DFT results

Within r²SCAN, ZnAu2O4 (space group I41/amd) is found to have a mass density of 8.77 g/cm³, an energy above the convex hull of competing phases of 91 meV/atom and a crystal binding energy relative to isolated atoms of 3.33 eV per atom.